Calculated properties

Formula	Space group	System	Functional	Remark	Result	experiment
monoclinic ordered CaZn0.5Cd1.5GaAl	C2, #5	-	r2SCAN+D3(BJ)-ATM	-	near-Fermi-level density of states (DOS, window half-width ≈ 0.4 eV) 0.329 states/eV per atom	-
BaSrRh4Ge2As2	Amm2	-	revTPSS	-	near-Fermi-level density of states (DOS, window half-width ≈ 0.4 eV) 0.452 states/eV per atom	-
IrRhPt10	I4/mmm	at 4.5 GPa	HSE06 hybrid DFT	-	near-Fermi-level density of states (DOS, window half-width ≈ 0.4 eV) 1.091 states/eV per atom	-
tetragonal ordered In2.5Ga0.5S4	I-4, #82	under uniaxial strain of -2% in the [110] direction	r2SCAN meta-GGA	doubtful: the cell's symmetry or starting geometry may have kept it from a lower structure	near-Fermi-level density of states (DOS, window half-width ≈ 0.4 eV) 0.218 states/eV per atom; energy relative to the unstrained structure 2.808 meV/atom; stress along the uniaxial loading direction (positive for tension) -0.205 GPa	-
monoclinic ordered WNbTe2.5Se1.5	Pm, #6	-	rVV10	-	near-Fermi-level density of states (DOS, window half-width ≈ 0.4 eV) 0.495 states/eV per atom	-
Zn2Y6Ga3Si	I4mm	on the lattice of Mg2Y6Ga3Si	DFT (PBEsol)	-	near-Fermi-level density of states (DOS, window half-width ≈ 0.4 eV) 0.592 states/eV per atom	-
trigonal Nb2FePb3O9	P-3m1, #164	at the lattice parameters of Ba3FeNb2O9	MS0	-	near-Fermi-level density of states (DOS, window half-width ≈ 0.4 eV) 0.118 states/eV per atom; spin polarization near EF -80.71 %; highest spin moment of any atom 3.750 μ_B	-
Au4In7Pd	P-43m	-	rSCAN	-	near-Fermi-level density of states (DOS, window half-width ≈ 0.4 eV) 0.398 states/eV per atom	-
hexagonal Ta3ZnB8	P6/mmm, #191	at the lattice parameters of MgTa3B8	r2SCAN-L	-	near-Fermi-level density of states (DOS, window half-width ≈ 0.4 eV) 0.238 states/eV per atom	-
RhCu4	I4/m	-	HSE06 hybrid DFT	-	near-Fermi-level density of states (DOS, window half-width ≈ 0.4 eV) 0.285 states/eV per atom; Hill shear modulus 49.35 GPa; E_VRH 133.6 GPa; second-order elastic constant C11 206.8 GPa; second-order elastic constant C12 115.2 GPa; second-order elastic constant C13 134.6 GPa	-
monoclinic Sn2HfSe4Te2	C2/m, #12	-	DFT-LDA	-	near-Fermi-level density of states (DOS, window half-width ≈ 0.4 eV) 0.363 states/eV per atom	-
tetragonal RhTa	P4/mmm, #123	-	DFT-LDA	-	near-Fermi-level density of states (DOS, window half-width ≈ 0.4 eV) 0.790 states/eV per atom	-
Ba3Zn	P4/mmm	-	HSE06 hybrid DFT	-	near-Fermi-level density of states (DOS, window half-width ≈ 0.4 eV) 1.019 states/eV per atom; ω_max(Γ) of the simulation cell 95.24 cm^-1	-
L10 MnPd	P4/mmm	-2.25% uniaxial strain along [110], other dimensions held	SCAN	-	near-Fermi-level density of states (DOS, window half-width ≈ 0.4 eV) 0.412 states/eV per atom; highest spin moment of any atom 4.156 μ_B	unstrained MnPd (CuAuI type, P4/mmm): ordered moment 4.4 μB (for Mn, 298 K, neutron diffraction)
HfMoSn2S8	C2/m	-	DFT (PBEsol)	-	near-Fermi-level density of states (DOS, window half-width ≈ 0.4 eV) 0.450 states/eV per atom; Hill shear modulus 23.11 GPa; E_VRH 56.98 GPa; Poisson's ratio (Voigt–Reuss–Hill average) 0.233; speed of sound (longitudinal, polycrystalline) 3.734 km/s; speed of sound (shear waves, polycrystal) 2.203 km/s	-
orthorhombic TiW2Al	Imm2, #44	-	r2SCAN meta-GGA	-	near-Fermi-level density of states (DOS, window half-width ≈ 0.4 eV) 0.631 states/eV per atom; ω_max(Γ) of the simulation cell 341.3 cm^-1	-
trigonal TiTa2Si3C6	P3m1, #156	+3.6% shear, axes [0001] and [11-20]	DFT (PBEsol)	-	near-Fermi-level density of states (DOS, window half-width ≈ 0.4 eV) 0.310 states/eV per atom; energy relative to the unstrained structure 2.155 meV/atom; shear stress 1.540 GPa	-
monoclinic In3Y6PN2	C2/m, #12	-	r2SCAN meta-GGA	-	near-Fermi-level density of states (DOS, window half-width ≈ 0.4 eV) 0.420 states/eV per atom	-
triclinic ordered Sr0.5Ca0.5Sb2	P-1, #2	-	vdW-DF-cx	-	near-Fermi-level density of states (DOS, window half-width ≈ 0.4 eV) 0.306 states/eV per atom; energy of mixing ΔE_mix (reference states: SrSb2 and CaSb2, both in space group P21/m) 8.617 meV/atom	-
monoclinic Sn3VSe8	P2/m, #10	-	rVV10	-	near-Fermi-level density of states (DOS, window half-width ≈ 0.4 eV) 0.491 states/eV per atom; spin polarization near EF 35.61 %; Hill shear modulus 15.28 GPa; E_VRH 40.47 GPa; highest spin moment of any atom 1.060 μ_B; Poisson's ratio (Voigt–Reuss–Hill average) 0.324	-
trigonal MoZrN2	P312, #149	-	DFT (PBEsol)	-	near-Fermi-level density of states (DOS, window half-width ≈ 0.4 eV) 0.317 states/eV per atom; Hill shear modulus 168.0 GPa; E_VRH 426.0 GPa; second-order elastic constant C11 445.2 GPa; second-order elastic constant C12 234.6 GPa; second-order elastic constant C13 177.0 GPa	-
orthorhombic In2AlPd9	Immm, #71	+2.4% (001) biaxial strain	vdW-DF-cx	-	near-Fermi-level density of states (DOS, window half-width ≈ 0.4 eV) 0.581 states/eV per atom	-
rhombohedral Sb4Se3	R-3m, #166	-	PBEsol+D3(BJ)	-	near-Fermi-level density of states (DOS, window half-width ≈ 0.4 eV) 0.125 states/eV per atom	-
orthorhombic GaNi2Nb	Immm, #71	-	BEEF-vdW	-	near-Fermi-level density of states (DOS, window half-width ≈ 0.4 eV) 0.695 states/eV per atom	-
tetragonal InCuPd2	I4/mmm, #139	-	r2SCAN meta-GGA	-	near-Fermi-level density of states (DOS, window half-width ≈ 0.4 eV) 0.259 states/eV per atom	-
tetragonal Ru3WSi2	P4/mmm, #123	-	DFT (PBEsol)	-	near-Fermi-level density of states (DOS, window half-width ≈ 0.4 eV) 0.426 states/eV per atom	-
tetragonal Pd8Zr	I4/mmm, #139	-	r2SCAN+SOC	-	near-Fermi-level density of states (DOS, window half-width ≈ 0.4 eV) 0.840 states/eV per atom	-
orthorhombic Mo3Nb2Si	Cmmm, #65	-	vdW-DF3-opt1	-	near-Fermi-level density of states (DOS, window half-width ≈ 0.4 eV) 0.768 states/eV per atom; energy of mixing ΔE_mix (reference states: Nb5Si and Mo5Si, both in space group Cmmm) -42.82 meV/atom	-
trigonal Sn3TaS4Se4	P3m1, #156	-	rVV10	-	near-Fermi-level density of states (DOS, window half-width ≈ 0.4 eV) 0.463 states/eV per atom	-
monoclinic Ca4TeSBr2	P2/m, #10	-	r2SCAN meta-GGA	-	near-Fermi-level density of states (DOS, window half-width ≈ 0.4 eV) 0.468 states/eV per atom; ω_max(Γ) of the simulation cell 260.7 cm^-1	-
hexagonal InTmGd	P63/mmc, #194	-	HISS	-	near-Fermi-level density of states (DOS, window half-width ≈ 0.4 eV) 0.276 states/eV per atom; spin polarization near EF -5.22 %; highest spin moment of any atom 7.087 μ_B	-
orthorhombic Cu2CdBaO4	Cmmm, #65	-	r2SCAN meta-GGA	-	near-Fermi-level density of states (DOS, window half-width ≈ 0.4 eV) 0.353 states/eV per atom; ω_max(Γ) of the simulation cell 567.4 cm^-1	-